At the r²SCAN level, interstitial La in a-SiCN:H with 21 at.% H (ground-state site in each structural model, averaged over models) (remark: not checked against measurements; the glass is a bond-switching model; the guest binds to a flaw of the glass in some cells; inside a band) shows a transition level above valence band (+3/+1) of -0.08 eV.
According to r²SCAN, the complex formed by Ga-site Ca and Ga-site Li in β-gallia (minimum-energy configuration at every charge state) (remark: not checked against measurements) has a transition level above valence band (-1/-2) of 1.13 eV, a pressure coefficient of the transition level's height above the valence band (-1/-2) of 11 meV/GPa and a pressure coefficient of the transition level's depth below the conduction band (-1/-2) of 34 meV/GPa.
At the r²SCAN level, Ga-site Na in gallium monoarsenide (GaAs) (total magnetic moment 1 μB for q = -1 and 0 μB for q = -2) (remark: this method missed its lab check) shows a transition level above valence band (-1/-2) of 0.37 eV and a transition level below conduction band (-1/-2) of 0.59 eV.
According to HSE, the complex formed by Si-site Al and a F interstitial in 4H-carborundum (minimum-energy configuration at every charge state) (remark: the pair may not be bound; its two charges lie on unlike sites or axes; not checked against measurements) has a transition level above valence band (0/-2) of 1.65 eV, a pressure coefficient of the transition level's height above the valence band (0/-2) of 0 meV/GPa and a pressure coefficient of the transition level's depth below the conduction band (0/-2) of 3 meV/GPa.
According to DD-RSH-CAM, O-site As in monoclinic hafnium dioxide (P2_1/c, #14) (4e site, 3 Hf + 1 O neighbors, mean distance 2.19 Å) (remark: this method missed its lab check) has a transition level above valence band (-1/-3) of 6.47 eV and a transition level below conduction band (-1/-3) of 0.37 eV.
According to r2SCAN with HSE06 band edges, a Ti interstitial in bixbyite scandium(III) oxide (remark: a lower state may be missing; less sure for a partly filled d or f shell; an unsure finite-size correction; the host's gap may be too narrow) has a transition level above valence band (+4/+3) of 2.54 eV, a transition level below conduction band (+4/+3) of 3.15 eV, a transition level above valence band (+3/+2) of 3.09 eV and a transition level below conduction band (+3/+2) of 2.61 eV.
According to HSE, Cd on Ga's site next to Zn on Ga's site in zinc-blende GaP (F-43m) (in its lowest form at each charge) (remark: the pair may not be bound; not checked against measurements) has a transition level above valence band (-1/-2) of 0.51 eV, a pressure coefficient of the transition level's height above the valence band (-1/-2) of 3 meV/GPa and a pressure coefficient of the transition level's depth below the conduction band (-1/-2) of -23 meV/GPa.
According to G₀W₀@r2SCAN + r2SCAN relaxation energies, an Ag interstitial in Al7BN8 (Cm, #8) (ordered phase of the alloy) (remark: a lower state may be missing; less sure for a partly filled d or f shell; the host's gap may be too narrow; not converged with the cell's size; not checked against measurements) has a transition level above valence band (+2/+1) of 0.27 eV, a transition level above valence band (+1/0) of 3.87 eV and a transition level above valence band (0/-1) of 4.38 eV.
At the HSE level, Al on Si's site next to interstitial Na in α-quartz SiO2 (P3221) (in its lowest form at each charge) (remark: not checked against measurements) shows a transition level above valence band (+1/0) of 0.45 eV, a pressure coefficient of the transition level's height above the valence band (+1/0) of 5 meV/GPa and a pressure coefficient of the transition level's depth below the conduction band (+1/0) of 100 meV/GPa.
According to r²SCAN, O-site N in amorphous Ga-Zn mixed oxide ([Ga]:[Zn] = 2:1) (O site, d(Ga–O) = 1.80, 1.84 Å and d(Zn–O) = 2.13 Å in the defect-free cell) (remark: a learned potential made the glass; not checked against measurements, and a related check on crystals missed; one site in one model) has a transition level above valence band (+1/-1) of 0.58 eV.
At the r2SCAN+rVV10 with HSE06 band edges level, Pb-site Mo in rock-salt lead monoselenide (Fm-3m, #225) (remark: spin-orbit coupling matters here, and is left out; less sure for a partly filled d or f shell; a charge may not be stable; this method missed its lab check) shows a transition level above valence band (+2/+1) of 0.03 eV and a transition level below conduction band (+2/+1) of 0.69 eV.
At the r2SCAN+rVV10 on r2SCAN geometries level, an Rh atom dissolved interstitially in amorphous Al2SiO5 (ground-state site in each structural model, averaged over models) (remark: not checked against measurements; a learned potential made the glass) shows a transition level above valence band (+3/+2) of 0.18 eV, a transition level above valence band (+2/+1) of 1.21 eV, a transition level above valence band (+1/0) of 2.49 eV and a transition level above valence band (0/-1) of 2.87 eV.
At the DD-r2SCAN level, Zn-site Ti in zinc monoselenide (ZnSe) (total magnetic moment 1 μB for q = +1 and 2 μB for q = 0) shows a transition level above valence band (+1/0) of 1.45 eV and a transition level below conduction band (+1/0) of 1.36 eV. Experiment gives ZnSe (F-43m) a defect level above the valence band of 1.75 eV (for Ti, donor (0/+), substitutional on cation site).
At the HSE level, the complex formed by Zn-site Ag and a vacancy on the O sublattice in zinc monoxide (ZnO) (minimum-energy configuration at every charge state) (remark: not checked against measurements) shows a transition level above valence band (+1/-1) of 1.69 eV, a pressure coefficient of the transition level's height above the valence band (+1/-1) of -51 meV/GPa and a pressure coefficient of the transition level's depth below the conduction band (+1/-1) of 67 meV/GPa.
According to dielectric-dependent range-separated hybrid r2SCAN, Cu adatom on freestanding monolayer 1T-PtSe2 (remark: at one charge the adatom has sunk in, nearly as a split interstitial; such values missed their lab check) has a transition level above valence band (0/-1) of 1.84 eV, a transition level below conduction band (0/-1) of 0.64 eV and a transition level relative to the vacuum level (0/-1) of -4.60 eV.
At the r²SCAN level, Al-site Hg in corundum (aluminium oxide) (total magnetic moment 1 μB for q = 0 and 0 μB for q = -1) (remark: this method missed its lab check) shows a transition level above valence band (0/-1) of 1.36 eV and a transition level below conduction band (0/-1) of 5.79 eV.